{"compound": "trigonal Al2Ga3BAs6", "space_group": "P3m1", "system": "(0001) in-plane biaxial strain of -0.8%", "method": "HSE06", "remark": "without LO-TO splitting", "maximum zone-center phonon frequency (no LO-TO splitting) [cm⁻¹]": 656}
{"compound": "orthorhombic GaAuTeSe", "space_group": "I212121", "method": "PET-OMat-S (machine-learned potential)", "formation energy from the elements [eV per atom]": -0.27}
{"compound": "rhombohedral SnPt3Ca2", "space_group": "R-3m", "method": "PBEsol", "room-temperature resistivity [μΩ·cm]": 15.4}
{"compound": "orthorhombic AlGaInP3", "space_group": "Imm2", "method": "PET-OMAD-S+D3(BJ) (machine-learned potential)", "remark": "without LO-TO splitting", "maximum zone-center phonon frequency (no LO-TO splitting) [cm⁻¹]": 435}
{"compound": "hexagonal Ba3B2Ti3O12", "space_group": "P-62m", "method": "PBEsol", "formation energy from the elements [eV per atom]": -3.03}
{"compound": "LaSeO3F", "space_group": "P-1", "system": "-4.5% uniaxial strain along [001], other dimensions held", "method": "PBEsol", "strain energy per atom [meV/atom]": 17.70, "uniaxial stress (tension positive) [GPa]": -5.855}
{"compound": "orthorhombic Au4Sr4As3P", "space_group": "Imm2", "system": "(001) in-plane biaxial strain of -1%", "method": "MACE-MPA-0 (machine-learned potential)", "wavenumber of the lowest-lying optical phonon at the Brillouin zone centre (negative if imaginary) [cm⁻¹]": 20.64}
{"compound": "KScPo2", "space_group": "P63/mmc", "method": "PBEsol", "formation energy from the elements [eV per atom]": -0.98}
{"compound": "rhombohedral GaAl4CuO8", "space_group": "R3m", "method": "HSE06", "theoretical bandgap energy [eV]": 2.29}
{"compound": "trigonal AgAuBr6", "space_group": "P312", "method": "LDA", "bulk modulus B [GPa]": 47}
{"compound": "hexagonal Y2S", "space_group": "P63mc", "method": "PBEsol", "formation energy from the elements [eV per atom]": -1.41}
{"compound": "L12 InNi3", "system": "+2% uniaxial deformation along [110], cell otherwise fixed", "method": "r2SCAN-L", "density of states N(E) averaged over approximately EF ± 0.2 eV [states/eV per atom]": 0.828, "mean magnitude of the group velocity on the Fermi surface [10⁵ m/s]": 2.646, "spin polarization P close to the Fermi level [%]": -63.08, "maximum site-projected spin moment [Bohr magnetons]": 0.306}
{"compound": "orthorhombic PtFe", "space_group": "Fddd", "method": "PBEsol+DMFT", "largest long-lived d-shell local moment in the paramagnetic state [Bohr magnetons]": 2.636, "largest instantaneous d-shell magnetic moment [Bohr magnetons]": 2.851}
{"compound": "orthorhombic Al3Ni5", "space_group": "Cmmm", "system": "(010) in-plane biaxial strain of +2%", "method": "r²SCAN", "remark": "without LO-TO splitting", "maximum zone-center phonon frequency (no LO-TO splitting) [cm⁻¹]": 388}
{"compound": "HfSnS4", "space_group": "P3m1", "system": "+4.5% uniaxial strain along [1-100], other dimensions held", "method": "LDA", "theoretical smallest direct gap [eV]": 1.608}
{"compound": "Ti5Pd3", "space_group": "P4/mmm", "method": "PBEsol", "stiffness matrix element C33 [GPa]": 210.2, "stiffness matrix element C44 [GPa]": 88.52, "Poisson's ratio (Hill)": 0.331, "isotropic aggregate VP [km s⁻¹]": 5.646, "transverse sound velocity vt of the polycrystalline aggregate [km s⁻¹]": 2.838, "θD from the mean sound velocity [K]": 380.5}